First-principles data

Q: What does BEEF-vdW give for ordered Hf$_{0.25}$Zr$_{0.75}$CoNiIn [P$\bar{4}$3m]?
A: The net magnetization is 0.28 Bohr magnetons per atom.

Q: What does WC give for aluminum-site germanium in LaAlO$_{3}$ [Imma] (Ge doping level: 25%) (remark: doubtful)?
A: The total magnetization of the cell is 0.364 Bohr magnetons and the maximum spin magnetic moment on a single atom is 0.041 Bohr magnetons.

Q: What does DFT (PBEsol) give for tin-site beryllium in SnS$_{2}$ [I4$_{1}$/amd] (sublattice concentration 1/8)?
A: The energy of substitution is 1.40 eV.

Task: estimate the DFT (PBEsol) result for a neutral vacancy on the potassium sublattice in KIBr$_{2}$ [R$\bar{3}$m] (supercell of 28 atoms) (remark: doubtful).
Answer: total magnetization of the cell 0.498 Bohr magnetons and maximum spin magnetic moment on a single atom 0.032 Bohr magnetons

Q: What does hybrid DFT (HSE06) give for a Sc$_{3}$Co$_{2}$Si$_{4}$(010) slab [C2/m] (5.8 Å slab)?
A: The electronic density of states near the Fermi level (within about 0.2 eV) is 0.447 states/eV per atom.

Task: estimate the DFT (r2SCAN) result for VCo5Zn2 [I4/mmm].
Answer: electronic density of states near the Fermi level (within about 0.4 eV) 0.972 states/eV per atom

Task: estimate the WC result for neutral argon in an interstitial position in NaSrCuF$_{6}$ [P312] (supercell of 27 atoms) (remark: doubtful).
Answer: total magnetization of the cell 2 Bohr magnetons and maximum spin magnetic moment on a single atom 1.101 Bohr magnetons

Q: What does DFT (PBEsol) give for Ir$_{5}$Co$_{3}$ [Cmmm]?
A: The electronic density of states near the Fermi level (within about 0.4 eV) is 1.333 states/eV per atom, the spin polarisation near the Fermi level is 0.46 % and the maximum spin magnetic moment on a single atom is 1.142 Bohr magnetons.

Q: What does DFT (PBEsol) give for Ag$_{6}$Cu [R$\bar{3}$m]?
A: The electronic density of states near the Fermi level (within about 0.2 eV) is 0.266 states/eV per atom.

Task: estimate the GAM result for tellurium-site iodine in MgPd$_{7}$Te$_{2}$ [Fmmm] (sublattice concentration 1/6) (remark: doubtful: it includes the strain energy of another functional's geometry).
Answer: energy of substitution 0.81 eV

Task: estimate the HSE06+D3 result for InGa$_{5}$Te$_{3}$Se$_{3}$ [Cm].
Answer: V/N 28.9 A^3/atom

Task: estimate the DFT (r2SCAN) result for an ordered Sn$_{0.25}$Si$_{0.75}$(100) slab [Pmmn] (8.1 Å thick hydrogen-passivated film).
Answer: ionisation energy 4.87 eV

Task: estimate the vdW-DF-cx result for a MoRh$_{3}$Al$_{2}$(110) slab [P4/mmm] (4.0 Å slab) (remark: doubtful).
Answer: electronic density of states near the Fermi level (within about 0.2 eV) 1.019 states/eV per atom

Q: What does DFT (PBEsol) give for the (0001) surface of Mg3YCu3 [P63/m] (8.7 Å film)?
A: The work function is 3.70 eV.

Q: What does SOGGA11 give for germanium-site lead (next to 4 Co) in Sr$_{2}$RuCo$_{3}$Ge$_{4}$ [C222] (sublattice concentration 1/12) (remark: doubtful: it includes the strain energy of another functional's geometry)?
A: The energy of substitution is 1.20 eV.

Task: estimate the PET-MAD-S 1.6 (machine-learned potential) result for a neutral vacancy on the germanium sublattice (4-fold site) in IrGe$_{2}$ [C2/m] (supercell of 36 atoms, under germanium-rich conditions).
Answer: defect formation energy 1.15 eV